formula; symmetry; case; functional; remark; ballistic conductance for a Fermi level shift of -0.2 eV [G₀]; ballistic conductance for a Fermi level shift of -0.1 eV [G₀]; ballistic conductance for a Fermi level shift of +0.1 eV [G₀]; ballistic conductance for a Fermi level shift of +0.2 eV [G₀]
WC; No. 187; unsupported Ø 0.97 nm nanowire with [101̄0] axial orientation, made, longitudinal transport at 300 K, one 36-atom W₁₈C₁₈ unit per period; PBEsol + non-self-consistent spin-orbit coupling on rescaled r2SCAN geometries; "not checked against measurements; a slightly lower magnetic state may exist"; 1.98; 1.75; 2.34; 2.04
Pt; No. 225; unsupported Ø 0.98 nm nanowire with [110] axial orientation, made, temperature 300 K, axial current flow, 14 atoms in the 1D unit cell; r2SCAN on rescaled PBEsol geometries; not checked against measurements; 14.4; 12.6; 12.8; 12.0